Simulation summary

1. O vacancy decorated with 2 H atoms in the interfacial region of HfO₂/SiO₂ on Si₀.₇₅Ge₀.₂₅(001) strained to Si, in amorphous SiO₂, 0.9 Å from interface 1, where SiO₂ meets the top (001) surface of Si₀.₇₅Ge₀.₂₅: hybrid DFT (HSE06) (remark: one site in one model; not checked against measurements) binding energy (positive if bound) relative to 2 separate atoms of interstitial H 1.2 Å into the amorphous SiO2 (Fermi level at the VBM of Si0.75Ge0.25) 2.09 eV, binding energy (positive if bound) relative to 2 separate atoms of interstitial H 1.2 Å into the amorphous SiO2 (Fermi level at mid-gap of Si0.75Ge0.25) 1.17 eV, binding energy (positive if bound) relative to 2 separate atoms of interstitial H 1.2 Å into the amorphous SiO2 (Fermi level at the CBM of Si0.75Ge0.25) 0.26 eV